Formula; Space group; System; lab value; Theory; Remark; Result
A15 Nb3Pt; Pm-3n; at 4 GPa; -; PBEsol; without LO-TO splitting; top optical phonon 282 cm-1
Cs2FeGaS4; C2; +3% biaxial strain in the (001) plane; -; SevenNet-l3i5 (machine-learned potential); -; "energy relative to the unstrained cell 3.658 meV/atom; mean in-plane stress, positive in tension 0.555 GPa"
TaWSe4; P-6m2; on the lattice of TaWS4; -; rVV10; without LO-TO splitting; top optical phonon 296 cm-1
ordered Ga0.5Al0.5As; P-4m2; -1.5% biaxial strain in the (001) plane; -; PBEsol; without LO-TO splitting; top optical phonon 394 cm-1
GeSi2O6; C2; +2% uniaxial strain along [001]; -; HSE06@PBE; -; computed smallest direct gap 6.628 eV
Ca2MgZnN2I2; Cmm2; on the lattice of Ca2MgCdN2I2; -; PBEsol; doubtful; hole mass (harmonic mean over directions) 1.728 m_e
tetrataenite (FeNi); -; -; Fe0.5Ni0.5 (alloy, Fm-3m): ordered moment = 2.6 μB (for Fe, neutron diffraction and magnetometry); r2SCAN; -; "density of states within about 0.2 eV of the Fermi level 0.618 states/eV per atom; spin polarisation near the Fermi level -51.93 %; largest spin moment on one atom 2.917 μB"
lead titanate (PbTiO3); P4mm; -; -; rSCAN; -; computed smallest direct gap 2.225 eV